Relaxed structures from a DFT study of these cases:
- an O vacancy with added 2 H near the interface of amorphous HfO2 on amorphous SiO2 (model 2)
- an O vacancy near the interface of amorphous HfO2 on amorphous SiO2 (model 2)

They can include metastable forms and reference structures, such as a clean host or a free molecule. Learned potentials proposed many of the starting structures, and made any amorphous part.

A periodic cell (H2Hf40O149Si35, charge +4), relaxed in r2SCAN:
226
Lattice="11 0 0 0 11 0 0 0 24.807" pbc="T T T"
O 3.137 1.658 0.031
Hf 7.703 1.762 0.279
O 7.237 8.088 0.506
O 4.883 9.377 0.517
O 2.373 9.881 0.484
Hf 1.399 0.762 0.678
O 0.799 7.618 0.701
O 8.712 3.334 1.036
Hf 6.673 4.512 1.107
O 5.346 6.17 1.204
Hf 8.669 9.296 1.268
O 4.565 3.827 1.442
Hf 10.51 4.204 1.447
Hf 4.532 1.843 1.625
Hf 3.394 5.509 1.595
O 8.256 0.227 1.703
O 0.296 2.248 1.658
Hf 5.438 8.045 1.875
O 6.545 2.236 2.016
O 3.353 7.742 2.003
O 1.569 4.519 2.139
Hf 1.474 8.745 2.181
O 0.627 10.698 2.253
O 10.007 8.537 2.456
O 2.75 1.267 2.606
O 7.412 5.227 2.729
O 5.122 0.318 2.932
O 6.849 9.247 2.872
O 10.269 5.52 2.963
Hf 7.089 0.417 3.341
Hf 0.666 1.419 3.552
O 3.264 5.741 3.627
O 1.152 7.291 3.647
O 5.406 7.244 3.938
Hf 1.24 5.207 3.984
Hf 10.087 7.333 4.024
O 2.277 9.667 4.138
Hf 3.612 0.217 4.314
O 0.011 3.229 4.403
Hf 7.189 5.548 4.598
O 7.561 1.824 4.716
O 10.2 0.789 4.814
O 8.228 7.332 4.811
O 7.875 10.193 4.947
O 5.493 4.462 5.037
Hf 6.46 8.66 5.03
O 1.987 1.343 5.068
O 4.46 1.921 5.097
O 10.684 8.907 5.272
O 4.94 10.013 5.298
Hf 4.258 6.06 5.42
O 8.111 4.109 5.507
O 10.927 5.977 5.472
O 2.479 4.58 5.571
Hf 9.442 2.609 5.68
Hf 1.64 8.965 5.914
Hf 6.179 2.696 5.981
Hf 2.907 2.772 6.21
O 6.241 6.721 6.171
O 3.019 7.499 6.211
Hf 9.456 10.395 6.154
O 2.784 10.387 6.875
O 6.044 0.942 7.091
O 6.35 8.985 7.081
O 8.906 1.114 7.162
O 4.52 3.165 7.291
O 10.037 3.795 7.295
Hf 0.051 5.586 7.349
O 0.296 10.12 7.48
Hf 4.847 10.288 7.54
O 4.372 5.714 7.646
O 8.928 8.919 7.561
O 1.806 2.181 7.776
O 7.152 3.291 7.817
Hf 7.447 7.403 7.787
O 0.963 7.516 7.752
O 9.361 6.413 8.089
O 1.808 4.983 8.162
Hf 2.949 6.863 8.332
Hf 1.7 0.176 8.633
Hf 10.505 8.587 8.748
Hf 7.276 1.279 8.759
Hf 5.33 4.183 8.828
O 6.993 5.571 8.847
O 3.92 8.62 8.804
Hf 8.707 4.353 8.887
O 3.605 0.547 9.041
O 6.028 10.656 9.186
Hf 1.46 3.38 9.405
O 7.095 8.103 9.549
O 10.758 4.61 9.624
O 5.816 2.39 9.738
O 0.489 1.535 9.767
O 8.806 2.531 9.825
O 3.396 3.542 10.001
O 1.653 9.54 9.997
O 10.239 9.998 10.208
O 8.061 0.121 10.359
O 2.849 6.694 10.385
O 10.718 7.437 10.447
O 5.155 5.338 10.519
Hf 4.404 1.316 10.791
O 8.653 5.421 10.822
Hf 6.514 9.62 10.844
Hf 9.867 0.883 10.867
Hf 3.452 8.663 10.864
Hf 6.79 6.489 10.979
H 9.3 3.233 11.11
O 4.525 10.318 11.235
H 1.441 4.489 11.281
O 5.287 7.956 11.313
Hf 10.547 5.622 11.387
Hf 3.487 4.959 11.604
O 2.675 1.667 11.76
O 7.906 8.069 11.834
Hf 0.25 9.025 11.811
O 9.843 3.358 11.961
O 5.971 1.196 12.084
O 0.398 0.335 12.23
O 2.166 9.007 12.632
O 8.619 1.305 12.745
O 4.729 3.939 12.79
O 6.516 5.877 12.835
O 0.301 7.111 12.787
Si 1.657 1.165 12.914
O 7.186 10.105 12.909
O 9.755 9.416 13.037
Si 7.069 0.731 13.101
O 7.4 3.496 13.128
Si 8.844 2.879 13.22
O 2.663 5.935 13.163
Si 8.269 8.845 13.191
Si 6.103 4.469 13.475
O 1.129 2.445 13.748
O 0.274 4.908 13.655
Si 1.252 6.254 13.835
O 2.425 0.209 13.965
Si 2.358 9.621 14.181
O 9.703 3.049 14.548
O 7.916 8.103 14.543
O 6.853 1.086 14.632
Si 0.263 3.522 14.557
O 3.702 8.968 14.734
O 6.039 4.486 15.081
O 1.087 9.297 15.14
O 1.306 6.783 15.354
O 8.318 5.744 15.685
O 5.921 9.889 15.757
Si 6.052 0.478 15.903
Si 8.479 7.361 15.874
O 4.563 1.115 15.997
O 0.785 3.915 16.006
O 10.004 7.819 15.988
Si 0.581 8.063 16.095
Si 4.626 8.96 16.058
Si 7.126 4.769 16.249
O 5.135 7.47 16.348
O 7.683 3.375 16.836
O 2.597 2.441 17.053
O 6.884 0.9 17.216
O 7.61 7.788 17.172
O 3.799 9.507 17.326
Si 4.053 1.855 17.361
Si 1.356 3.384 17.43
O 6.391 5.496 17.487
Si 6.177 7.082 17.533
O 0.898 8.29 17.661
Si 6.798 2.417 17.799
O 5.235 2.891 17.77
O 0.108 2.658 18.184
O 1.919 4.533 18.437
O 3.945 0.812 18.587
Si 3.572 10.261 18.744
O 5.585 7.514 18.935
Si 0.793 9.113 19.076
O 2.037 10.116 19.151
O 10.492 10.076 19.21
O 7.37 2.392 19.285
O 9.538 4.356 19.549
Si 10.545 3.065 19.654
O 4.473 9.65 19.929
Si 2.038 4.43 20.062
O 8.128 10.943 20.183
Si 5.185 8.264 20.287
Si 8.123 1.532 20.409
O 9.705 1.914 20.394
O 0.794 8.147 20.379
Si 9.448 10.033 20.443
O 3.473 3.867 20.549
O 7.798 6.252 20.534
O 9.011 8.497 20.508
O 0.846 3.435 20.556
O 1.835 5.859 20.745
Si 9.021 5.226 20.817
O 4.259 7.286 21.179
O 6.505 8.554 21.156
O 10.274 6.105 21.28
Si 0.696 6.841 21.313
Si 7.864 7.705 21.269
O 5.913 4.147 21.639
O 7.361 1.945 21.783
Si 4.334 3.941 21.906
O 10.075 10.412 21.893
O 8.526 4.266 22.03
Si 7.177 3.452 22.37
O 4.199 2.464 22.623
Si 4.298 6.87 22.736
O 3.89 5.267 22.779
O 0.928 7.102 22.897
O 8.221 7.557 22.854
O 3.867 10.722 23.241
O 5.772 6.938 23.378
Si 10.006 10.835 23.437
O 3.462 8.052 23.521
Si 4.235 1.245 23.662
O 8.815 0.886 23.768
O 0.395 0.538 23.869
O 6.874 3.305 23.969
Si 7.239 7.041 24.021
Si 3.637 9.466 24.298
Si 0.95 6.457 24.382
O 9.696 9.605 24.476
O 5.544 1.196 24.674
O 10.869 5.276 24.669
O 7.702 5.671 24.687
O 2.413 5.838 24.737

A periodic cell (H2Hf40O149Si35), relaxed in r2SCAN:
226
Lattice="11 0 0 0 11 0 0 0 24.807" pbc="T T T"
O 3.124 1.664 -0.001
Hf 7.729 1.783 0.302
O 4.947 9.394 0.447
O 2.411 9.88 0.441
O 7.244 8.04 0.505
Hf 1.399 0.727 0.662
O 0.728 7.657 0.717
O 8.718 3.338 1.052
Hf 6.642 4.505 1.144
O 5.327 6.166 1.186
Hf 8.606 9.29 1.315
O 4.527 3.841 1.448
Hf 10.535 4.208 1.484
Hf 4.511 1.865 1.612
O 0.297 2.219 1.607
Hf 3.356 5.551 1.644
O 8.242 0.256 1.718
Hf 5.388 8.044 1.844
O 6.52 2.295 1.986
O 3.349 7.752 1.951
O 1.544 4.521 2.167
Hf 1.524 8.699 2.166
O 0.637 10.665 2.216
O 9.904 8.543 2.51
O 2.734 1.252 2.574
O 7.365 5.233 2.75
O 6.82 9.263 2.829
O 5.112 0.355 2.921
O 10.231 5.526 2.968
Hf 7.074 0.44 3.353
Hf 0.652 1.4 3.518
O 1.146 7.271 3.639
O 3.253 5.651 3.684
O 5.351 7.282 3.899
Hf 1.23 5.176 4.046
Hf 10.092 7.309 4.045
O 2.251 9.663 4.154
Hf 3.576 0.212 4.295
O 0.012 3.223 4.289
Hf 7.243 5.549 4.64
O 7.514 1.893 4.674
O 10.186 0.792 4.767
O 8.215 7.38 4.803
O 7.843 10.226 4.912
Hf 6.424 8.661 4.98
O 1.95 1.338 5.053
O 4.404 1.924 5.074
O 5.561 4.455 5.055
O 10.677 8.894 5.284
O 4.903 10.018 5.255
Hf 4.259 6.039 5.403
O 8.316 4.239 5.548
O 10.874 5.954 5.497
Hf 9.508 2.633 5.684
O 2.394 4.534 5.658
Hf 1.618 8.938 5.948
Hf 6.124 2.655 5.961
O 6.236 6.747 6.108
Hf 9.449 10.396 6.126
Hf 2.873 2.744 6.248
O 3.039 7.491 6.19
O 2.76 10.38 6.877
O 5.989 0.895 7.04
O 6.295 8.996 7.025
O 8.857 1.081 7.138
O 10.333 3.512 7.232
O 4.51 3.15 7.288
Hf 10.991 5.503 7.417
O 8.847 9.06 7.543
O 0.285 10.109 7.476
Hf 4.795 10.251 7.53
O 4.375 5.694 7.606
O 7.153 3.255 7.704
Hf 7.436 7.477 7.739
O 0.996 7.553 7.74
O 1.861 2.129 7.841
O 9.379 6.683 8.177
O 1.827 4.98 8.277
Hf 2.933 6.813 8.299
Hf 7.271 1.201 8.65
Hf 1.676 0.138 8.654
Hf 8.746 4.492 8.734
O 6.974 5.66 8.651
Hf 10.436 8.49 8.703
Hf 5.441 4.179 8.763
O 3.918 8.601 8.78
O 3.607 0.513 9.044
O 6.017 10.623 9.146
Hf 1.457 3.371 9.427
O 7.085 8.135 9.527
O 10.735 4.58 9.596
O 0.446 1.501 9.745
O 5.868 2.353 9.687
O 8.755 2.49 9.777
O 3.437 3.484 10.022
O 1.715 9.596 10.091
O 10.238 9.938 10.201
O 8.048 0.135 10.33
O 2.922 6.684 10.384
O 10.796 7.394 10.421
H 8.163 2.778 10.492
O 5.226 5.31 10.468
Hf 4.414 1.338 10.742
O 8.628 5.489 10.769
Hf 3.494 8.666 10.816
Hf 6.531 9.647 10.826
Hf 9.9 0.824 10.865
Hf 6.812 6.515 10.92
O 4.55 10.336 11.245
H 1.5 4.471 11.251
O 5.322 7.974 11.314
Hf 10.487 5.461 11.39
Hf 3.533 4.955 11.541
Hf 0.285 8.923 11.724
O 2.689 1.67 11.77
O 7.932 8.101 11.806
O 9.975 3.446 11.982
O 5.994 1.23 12.065
O 0.409 0.351 12.242
O 2.174 8.914 12.645
O 8.664 1.349 12.692
O 4.792 3.943 12.748
O 6.554 5.91 12.802
O 0.293 7.014 12.773
Si 1.678 1.147 12.913
O 7.259 10.149 12.902
O 9.83 9.386 13.022
Si 7.123 0.782 13.05
Si 8.964 2.947 13.116
O 7.479 3.524 13.066
O 2.71 5.896 13.149
Si 8.328 8.869 13.147
Si 6.172 4.481 13.399
O 0.358 4.853 13.747
Si 1.293 6.21 13.805
O 2.47 0.158 13.928
O 1.185 2.371 13.857
Si 2.374 9.576 14.145
O 7.969 8.132 14.518
O 6.872 1.113 14.592
O 9.706 3.011 14.552
Si 0.272 3.461 14.591
O 3.727 8.943 14.72
O 6.103 4.477 15.02
O 1.14 9.299 15.178
O 1.362 6.779 15.33
O 8.367 5.75 15.65
O 5.945 9.897 15.723
Si 6.085 0.489 15.85
Si 8.526 7.369 15.83
O 4.594 1.117 15.996
O 10.05 7.809 15.991
Si 4.66 8.956 16.024
O 0.749 3.835 16.075
Si 0.634 8.038 16.084
Si 7.176 4.761 16.188
O 5.181 7.471 16.321
O 7.728 3.377 16.807
O 2.655 2.452 17.097
O 7.654 7.783 17.138
O 6.93 0.891 17.164
O 3.843 9.487 17.309
Si 4.103 1.84 17.373
O 6.434 5.486 17.43
Si 1.369 3.337 17.473
Si 6.225 7.071 17.498
O 0.932 8.243 17.668
Si 6.865 2.401 17.766
O 5.296 2.862 17.785
O 0.173 2.552 18.255
O 1.891 4.508 18.479
O 3.978 0.779 18.584
Si 3.618 10.222 18.734
O 5.63 7.48 18.906
Si 0.834 9.052 19.093
O 7.471 2.351 19.233
O 10.545 10.03 19.239
O 2.088 10.051 19.155
O 9.601 4.3 19.555
Si 10.59 3.003 19.706
O 4.541 9.617 19.9
Si 2.055 4.398 20.105
O 8.164 10.898 20.129
Si 5.233 8.219 20.271
Si 8.156 1.484 20.397
O 9.742 1.858 20.439
O 0.831 8.087 20.391
O 3.509 3.844 20.53
O 7.842 6.196 20.523
O 9.042 8.444 20.497
Si 9.471 9.983 20.455
O 0.885 3.38 20.612
Si 9.063 5.168 20.821
O 1.854 5.816 20.799
O 6.557 8.505 21.127
O 4.293 7.256 21.15
O 10.295 6.064 21.295
Si 7.907 7.643 21.276
Si 0.715 6.802 21.37
O 5.952 4.111 21.596
O 7.348 1.886 21.732
Si 4.376 3.932 21.894
O 10.036 10.37 21.915
O 8.557 4.182 22.002
Si 7.191 3.389 22.349
O 4.224 2.454 22.602
O 3.926 5.251 22.744
Si 4.317 6.852 22.726
O 0.928 7.096 22.935
O 8.243 7.497 22.856
O 3.883 10.729 23.2
O 5.797 6.936 23.342
O 3.49 8.062 23.467
Si 9.973 10.826 23.463
Si 4.242 1.243 23.66
O 0.397 0.48 23.845
O 8.838 0.942 23.756
O 6.881 3.253 23.932
Si 7.249 6.995 24.035
Si 3.68 9.467 24.275
Si 0.966 6.474 24.449
O 9.605 9.619 24.49
O 5.533 1.197 24.68
O 10.881 5.276 24.7
O 7.671 5.606 24.664
O 2.425 5.85 24.762

A periodic cell (H2Hf40O149Si35), relaxed in r2SCAN:
226
Lattice="11 0 0 0 11 0 0 0 24.807" pbc="T T T"
O 3.11 1.663 0.018
O 2.458 5.783 0.049
Hf 7.713 1.763 0.326
O 4.948 9.351 0.447
O 7.238 8.008 0.501
O 2.427 9.87 0.479
Hf 1.393 0.708 0.652
O 0.777 7.649 0.663
O 8.694 3.326 1.07
Hf 6.606 4.491 1.115
O 5.296 6.139 1.213
Hf 8.616 9.253 1.302
O 4.513 3.822 1.52
Hf 10.517 4.178 1.521
Hf 4.486 1.836 1.648
O 0.285 2.193 1.586
O 8.23 0.211 1.709
Hf 3.331 5.52 1.773
Hf 5.388 8.021 1.848
O 6.505 2.231 2.025
O 3.36 7.695 2.026
O 1.524 4.48 2.226
Hf 1.517 8.677 2.152
O 0.632 10.649 2.213
O 9.978 8.543 2.458
O 2.718 1.225 2.594
O 7.368 5.25 2.685
O 6.847 9.216 2.817
O 5.073 0.271 2.89
O 10.2 5.509 3.009
Hf 7.037 0.363 3.333
Hf 0.66 1.365 3.491
O 1.174 7.201 3.559
O 3.207 5.46 3.914
O 5.375 7.269 3.941
Hf 10.148 7.352 4.037
Hf 1.133 5.133 4.101
O 2.303 9.633 4.134
O 10.911 3.171 4.241
Hf 3.611 0.192 4.355
Hf 7.296 5.511 4.576
O 7.536 1.75 4.68
O 8.259 7.344 4.715
O 10.244 0.726 4.793
O 7.968 10.143 4.865
O 1.95 1.367 5.023
O 4.431 1.964 4.99
O 5.577 4.493 5.014
Hf 6.546 8.629 4.991
O 5.071 10.036 5.219
O 10.791 8.917 5.251
O 8.177 4.031 5.403
Hf 4.384 6.138 5.433
O 10.865 6.049 5.508
Hf 9.462 2.533 5.646
Hf 6.157 2.678 5.895
O 1.828 4.46 5.947
Hf 1.723 9 5.965
O 6.378 6.698 6.128
Hf 9.508 10.33 6.122
Hf 2.819 2.769 6.199
O 3.098 7.528 6.216
O 2.939 10.482 6.711
O 6.013 0.951 7.047
O 6.492 8.967 7.009
O 8.901 1.017 7.089
O 4.519 3.201 7.168
O 10.125 3.659 7.197
Hf 0.24 5.364 7.345
O 0.453 10.186 7.443
Hf 4.938 10.248 7.479
O 4.418 5.721 7.558
O 9.123 8.855 7.569
O 7.156 3.284 7.704
Hf 7.615 7.345 7.73
O 1.908 2.155 7.784
O 9.35 6.179 7.846
O 1.052 7.477 7.752
Hf 3.013 6.848 8.366
O 1.956 5.043 8.52
Hf 1.739 0.327 8.662
Hf 7.348 1.243 8.694
Hf 5.406 4.142 8.723
O 3.977 8.646 8.731
H 3.533 2.491 8.785
Hf 8.747 4.337 8.832
O 6.992 5.568 8.776
Hf 10.713 8.693 8.801
O 3.67 0.432 9.095
O 6.153 10.563 9.081
O 8.904 2.423 9.544
O 10.711 4.719 9.509
O 7.256 8.053 9.499
O 3.609 3.057 9.58
O 5.97 2.359 9.728
O 0.642 1.604 9.869
Hf 1.547 3.603 9.89
O 1.643 9.506 9.944
O 10.264 10.113 10.21
O 8.048 0.199 10.41
O 5.094 5.271 10.395
O 10.668 7.49 10.428
O 2.913 6.858 10.466
Hf 3.499 8.821 10.748
Hf 9.857 1.116 10.84
Hf 4.511 1.36 10.841
O 8.556 5.325 10.755
Hf 6.643 9.588 10.755
Hf 6.744 6.464 10.864
O 5.327 7.975 11.161
Hf 10.442 5.626 11.338
O 4.709 10.365 11.255
H 1.227 4.763 11.395
Hf 3.515 5.219 11.734
O 2.732 1.655 11.767
O 7.928 8.031 11.824
Hf 0.218 9.121 11.8
O 9.993 3.21 11.88
O 0.416 0.367 12.266
O 5.94 1.349 12.256
O 2.154 9.086 12.612
O 8.625 1.298 12.745
O 4.756 3.968 12.75
O 6.492 5.91 12.752
O 0.247 7.152 12.774
Si 1.679 1.196 12.911
O 7.176 10.105 12.87
O 7.503 3.57 13.036
Si 7.103 0.734 13.108
Si 8.945 2.902 13.065
O 9.739 9.418 13.087
Si 8.254 8.839 13.166
O 2.612 6.008 13.341
Si 6.164 4.471 13.371
O 1.197 2.501 13.749
O 0.191 4.945 13.686
Si 1.137 6.298 13.853
O 2.426 0.252 14.006
Si 2.34 9.658 14.157
O 9.689 3.024 14.502
Si 0.232 3.526 14.513
O 7.871 8.107 14.533
O 6.941 0.995 14.677
O 3.688 8.996 14.715
O 6.128 4.493 14.994
O 1.098 9.325 15.17
O 1.127 6.797 15.398
O 8.367 5.786 15.727
O 5.907 9.849 15.824
Si 6.081 0.439 15.911
Si 8.441 7.418 15.882
O 4.592 1.088 15.981
O 0.747 3.885 15.992
Si 4.579 8.95 16.048
O 9.919 7.998 16.073
Si 0.52 8.123 16.121
Si 7.164 4.769 16.193
O 5.05 7.445 16.338
O 7.686 3.375 16.821
O 2.597 2.406 17.001
O 6.88 0.887 17.239
O 7.52 7.797 17.165
Si 4.053 1.828 17.328
O 3.732 9.487 17.312
Si 1.346 3.341 17.385
O 6.364 5.468 17.414
Si 6.109 7.044 17.502
O 0.879 8.297 17.694
Si 6.798 2.42 17.78
O 5.225 2.87 17.754
O 0.118 2.598 18.164
O 1.926 4.468 18.409
O 3.913 0.791 18.561
Si 3.561 10.236 18.738
O 5.505 7.415 18.92
Si 0.791 9.074 19.134
O 2.05 10.065 19.222
O 7.375 2.402 19.264
O 10.505 10.055 19.256
O 9.579 4.324 19.535
Si 10.557 3.016 19.634
O 4.524 9.631 19.873
Si 2.048 4.371 20.037
O 8.107 10.92 20.11
Si 5.163 8.213 20.265
Si 8.11 1.507 20.378
O 9.7 1.871 20.36
O 0.785 8.098 20.43
Si 9.41 10.005 20.447
O 0.87 3.357 20.531
O 3.489 3.83 20.525
O 7.818 6.194 20.504
O 8.989 8.463 20.484
O 1.813 5.806 20.683
Si 9.04 5.171 20.814
O 6.503 8.483 21.1
O 4.206 7.296 21.175
O 10.267 6.066 21.308
Si 7.863 7.642 21.252
Si 0.708 6.766 21.353
O 5.921 4.112 21.629
O 7.346 1.886 21.747
Si 4.34 3.928 21.898
O 9.974 10.398 21.905
O 8.53 4.185 21.994
Si 7.172 3.386 22.362
O 4.193 2.45 22.615
O 3.868 5.254 22.731
Si 4.261 6.854 22.737
O 8.194 7.498 22.833
O 1.005 6.955 22.921
O 3.869 10.722 23.222
O 5.744 6.944 23.343
O 3.439 8.049 23.507
Si 9.954 10.824 23.458
Si 4.226 1.242 23.677
O 0.403 0.428 23.832
O 8.852 0.96 23.786
O 6.864 3.229 23.947
Si 7.208 6.988 24.012
Si 3.672 9.455 24.289
Si 1.013 6.409 24.464
O 9.575 9.602 24.462
O 7.613 5.583 24.614
O 5.514 1.189 24.697
O 10.901 5.242 24.745

A periodic cell (H2Hf40O149Si35, charge +1, net moment 1 μB), relaxed in r2SCAN:
226
Lattice="11 0 0 0 11 0 0 0 24.807" pbc="T T T"
O 3.12 1.671 0.009
O 2.469 5.816 0.029
Hf 7.719 1.784 0.284
O 7.232 8.06 0.509
O 4.919 9.397 0.456
O 2.396 9.875 0.451
Hf 1.394 0.735 0.643
O 0.761 7.63 0.706
O 8.71 3.333 1.039
Hf 6.62 4.511 1.11
O 5.318 6.171 1.242
Hf 8.621 9.308 1.28
O 4.519 3.845 1.498
Hf 10.518 4.197 1.49
Hf 4.497 1.868 1.622
O 0.295 2.221 1.585
O 8.247 0.258 1.706
Hf 3.343 5.549 1.745
Hf 5.377 8.068 1.845
O 6.519 2.259 1.999
O 3.341 7.729 2.02
O 1.528 4.518 2.213
Hf 1.502 8.704 2.151
O 0.627 10.683 2.209
O 9.966 8.59 2.449
O 2.719 1.263 2.591
O 7.375 5.179 2.725
O 6.797 9.3 2.836
O 5.088 0.365 2.944
O 10.216 5.568 2.952
Hf 7.058 0.461 3.325
Hf 0.628 1.395 3.49
O 1.153 7.287 3.657
O 3.202 5.526 3.874
O 5.332 7.322 3.932
Hf 10.082 7.371 4.001
Hf 1.124 5.186 4.067
O 10.855 3.205 4.202
O 2.246 9.699 4.153
Hf 3.564 0.249 4.321
Hf 7.267 5.56 4.59
O 7.5 1.893 4.698
O 8.187 7.416 4.655
O 10.18 0.774 4.782
O 7.859 10.248 4.917
Hf 6.458 8.708 4.988
O 1.906 1.383 5.055
O 4.36 1.992 5.069
O 5.559 4.516 5.059
O 10.679 8.93 5.256
O 4.91 10.047 5.276
Hf 4.349 6.171 5.408
O 8.257 4.221 5.523
O 10.765 6.033 5.481
Hf 9.434 2.61 5.622
Hf 6.08 2.704 5.948
O 1.829 4.439 5.855
Hf 1.621 8.953 5.92
O 6.326 6.771 6.108
Hf 9.454 10.393 6.135
O 3.05 7.526 6.201
Hf 2.785 2.779 6.259
O 2.759 10.399 6.87
O 5.95 0.942 7.049
O 6.328 9.006 7.04
O 8.846 1.066 7.156
O 10.186 3.572 7.222
O 4.457 3.231 7.262
Hf 0.163 5.424 7.309
O 8.9 8.95 7.507
O 0.3 10.06 7.488
Hf 4.804 10.261 7.527
O 4.415 5.759 7.581
O 7.129 3.286 7.718
Hf 7.464 7.447 7.744
O 1.016 7.481 7.717
O 1.853 2.123 7.861
O 9.424 6.507 8.066
Hf 2.968 6.845 8.329
O 1.907 4.98 8.375
Hf 7.258 1.224 8.643
Hf 1.686 0.106 8.665
Hf 8.803 4.477 8.715
O 7.009 5.628 8.718
Hf 10.468 8.436 8.689
Hf 5.403 4.19 8.76
O 3.937 8.622 8.792
O 3.603 0.516 9.06
O 6.02 10.64 9.148
Hf 1.508 3.334 9.49
O 7.141 8.136 9.522
O 10.776 4.532 9.582
O 0.443 1.478 9.738
O 5.858 2.383 9.686
O 8.714 2.533 9.79
O 3.478 3.484 10.049
O 1.716 9.545 10.07
O 10.245 9.899 10.178
O 8.068 0.138 10.296
O 2.945 6.703 10.408
O 10.771 7.346 10.4
H 8.148 2.78 10.539
O 5.23 5.33 10.462
O 8.648 5.416 10.734
Hf 4.427 1.342 10.754
Hf 3.51 8.676 10.848
Hf 6.552 9.647 10.817
Hf 9.91 0.795 10.856
Hf 6.842 6.51 10.916
H 1.519 4.469 11.273
O 5.351 7.975 11.293
O 4.567 10.34 11.257
Hf 10.514 5.418 11.389
Hf 3.559 4.97 11.566
O 2.659 1.671 11.729
Hf 0.284 8.89 11.718
O 7.957 8.079 11.803
O 6.027 1.222 12.044
O 10.007 3.404 11.967
O 0.415 0.31 12.222
O 2.174 8.903 12.638
O 8.684 1.323 12.684
O 4.819 3.937 12.742
O 0.308 6.986 12.744
O 6.586 5.893 12.786
Si 1.674 1.127 12.894
O 7.276 10.133 12.883
Si 7.14 0.765 13.049
O 7.503 3.504 13.02
O 9.843 9.362 13.018
Si 8.985 2.921 13.103
O 2.724 5.894 13.165
Si 8.339 8.848 13.151
Si 6.208 4.463 13.391
O 0.367 4.835 13.716
O 1.174 2.347 13.836
Si 1.296 6.198 13.807
O 2.488 0.148 13.895
Si 2.384 9.569 14.143
O 9.709 3.006 14.543
O 7.969 8.118 14.518
O 6.883 1.099 14.584
Si 0.278 3.447 14.578
O 3.742 8.935 14.701
O 6.15 4.457 15.006
O 1.156 9.295 15.179
O 1.34 6.773 15.324
O 8.391 5.749 15.662
O 5.954 9.888 15.716
Si 6.091 0.479 15.847
Si 8.53 7.37 15.842
O 4.599 1.106 15.976
O 10.048 7.836 15.992
Si 4.665 8.951 16.016
O 0.761 3.834 16.052
Si 0.634 8.041 16.092
Si 7.201 4.754 16.193
O 5.179 7.465 16.319
O 7.743 3.37 16.817
O 2.645 2.426 17.065
O 7.648 7.779 17.142
O 6.932 0.889 17.16
O 3.835 9.488 17.29
Si 4.1 1.831 17.351
O 6.436 5.478 17.418
Si 1.371 3.323 17.454
Si 6.22 7.061 17.497
O 0.938 8.231 17.674
Si 6.859 2.399 17.763
O 5.289 2.86 17.757
O 0.16 2.561 18.233
O 1.912 4.488 18.453
O 3.977 0.776 18.567
Si 3.617 10.22 18.719
O 5.621 7.456 18.909
Si 0.837 9.045 19.099
O 7.442 2.354 19.239
O 2.093 10.042 19.155
O 10.546 10.024 19.228
O 9.604 4.312 19.558
Si 10.586 3.008 19.69
O 4.551 9.617 19.878
Si 2.061 4.387 20.078
O 8.159 10.904 20.123
Si 5.227 8.217 20.263
Si 8.146 1.49 20.393
O 9.732 1.867 20.424
O 0.829 8.093 20.411
Si 9.467 9.989 20.437
O 3.511 3.84 20.523
O 7.845 6.2 20.529
O 9.038 8.45 20.494
O 0.89 3.373 20.589
O 1.853 5.814 20.749
Si 9.069 5.175 20.828
O 6.548 8.503 21.124
O 4.278 7.273 21.156
O 10.297 6.069 21.317
Si 7.903 7.651 21.271
Si 0.729 6.787 21.366
O 5.944 4.126 21.604
O 7.347 1.895 21.737
Si 4.366 3.941 21.891
O 10.04 10.384 21.895
O 8.553 4.191 22.009
Si 7.185 3.4 22.345
O 4.216 2.465 22.61
O 3.904 5.26 22.739
Si 4.301 6.858 22.725
O 0.994 7.026 22.937
O 8.229 7.517 22.857
O 3.866 10.737 23.208
O 5.774 6.944 23.363
Si 9.977 10.836 23.438
O 3.471 8.062 23.479
Si 4.235 1.252 23.661
O 0.401 0.487 23.826
O 8.838 0.942 23.754
O 6.869 3.266 23.934
Si 7.235 7.016 24.031
Si 3.659 9.47 24.27
Si 1.015 6.429 24.457
O 9.617 9.621 24.464
O 5.524 1.204 24.684
O 10.92 5.24 24.71
O 7.66 5.63 24.668
